Calculated properties

Ta2Mo3VC3 [#156] was studied in PET-OMAD-S (machine-learned potential), where its bulk modulus B0 equals 245 GPa.

Within GGA-PBEsol, ScAlTa2O8 [#10] is found to have a bulk modulus B0 of 215 GPa.

Within r²SCAN, ZrPtPb [#216] is found to have a bulk modulus B0 of 134 GPa.

Within PET-OMAD-S (machine-learned potential), SnSi7 [Amm2] is found to have a bulk modulus B0 of 79 GPa.

Pd3Cu2In [#187] was studied in PET-OMat-S (machine-learned potential), where its bulk modulus B0 equals 123 GPa.

Li3NbSe2Te2 [#35] was studied in SevenNet-0 (machine-learned potential), where its bulk modulus B0 equals 10 GPa.

CaHgF4 [P4/nmm] (2 + 2 superlattice) was studied in GGA-PBEsol, where its bulk modulus B0 equals 94 GPa.

Within PET-MAD-S 1.6 (machine-learned potential), Sc3Ga2N5 [C2/m] is found to have a bulk modulus B0 of 214 GPa.

Within PET-OMat-S (machine-learned potential), Mg3Rh2Au [#65] is found to have a bulk modulus B0 of 105 GPa.

Within GGA-PBEsol, CaLa2Te3 [#164] is found to have a bulk modulus B0 of 52 GPa.

Within GGA-PBEsol, Mg2CdZnO4 [I-42m] is found to have a bulk modulus B0 of 121 GPa.

Cs2CaCdSb2 [#115] was studied in N12, where its bulk modulus B0 equals 16 GPa.